We ran r²SCAN with HSE06 band edges on F on O's site in Mg3Nb2O8 (space group Cmce) (site 16g at 0.24 0.12 0.49) (remark: further charges may be stable) and found that its zero-phonon line (ZPL) for hole capture at q = 0 is 4.27 eV, its dFC (hole capture, initial charge state 0) is 1.36 eV, its ⟨ħω⟩ (h⁺ capture, initial q = 0) is 64 meV, its S (Huang–Rhys, lower bound) for h⁺ capture at q = 0 is 21.4, its classical hole capture barrier (q = 0) is 1.55 eV and its peak emission energy Eem for hole capture at charge 0 (if radiative) is 2.91 eV.